AsSAt in P21/m; HLE16; ⟨ε∞⟩: 8.847; direction-averaged n(0): 2.974
SnPbSi2O8 in C2/m; PBEsol (remark: doubtful); ⟨ε∞⟩: 4.888; direction-averaged n(0): 2.211
Sr2Sb2O2S3 in C2/m, -2.4% biaxial strain parallel to (001); r²SCAN; ⟨ε∞⟩: 7.925; direction-averaged n(0): 2.815
Cs2K2BeBi2 in R3m; PBEsol (remark: doubtful); ⟨ε∞⟩: 5.614; direction-averaged n(0): 2.369
SnSeS in I212121; r²SCAN; ⟨ε∞⟩: 5.608; direction-averaged n(0): 2.368
Cs2PoBr2Cl4 in I4/mmm; r²SCAN; ⟨ε∞⟩: 3.201; direction-averaged n(0): 1.789; refractive index difference ne − no: 0.077
GaBiS3 in P21/m; PBEsol (remark: doubtful); ⟨ε∞⟩: 10.50; direction-averaged n(0): 3.240
Ca2AsN3 in Cmc21; r2SCAN+D4; ⟨ε∞⟩: 4.589; direction-averaged n(0): 2.142
Cs2H2FCl3 in Fmm2, [100] axis strained uniaxially by +1.2%; PBEsol; ⟨ε∞⟩: 2.436; direction-averaged n(0): 1.561
NaLiZnSe2 in P3m1; PBEsol (remark: doubtful); ⟨ε∞⟩: 5.816; direction-averaged n(0): 2.412
Na2LiInBr6 in R3; PBEsol; ⟨ε∞⟩: 3.216; direction-averaged n(0): 1.793; refractive index difference ne − no: -0.112
tin sesquioxide (Sn2O3) in P21/c; PBEsol; ⟨ε∞⟩: 6.666; direction-averaged n(0): 2.582
MgCdZnO3 in P3m1; LDA+U (remark: doubtful); ⟨ε∞⟩: 5.212; direction-averaged n(0): 2.283
MgCd3Se4 in P-43m; LDA (remark: doubtful); ⟨ε∞⟩: 6.981; direction-averaged n(0): 2.642
SbNSe in P21/c; r2SCAN+D3(BJ) (remark: doubtful: it relaxed to a cell whose proportions differ from the given one's by over 8%); ⟨ε∞⟩: 5.383; direction-averaged n(0): 2.320
LiNbO3-type zinc metastannate in R3c, [1-100] axis strained uniaxially by +1.5%; PBEsol (remark: doubtful); ⟨ε∞⟩: 4.999; direction-averaged n(0): 2.236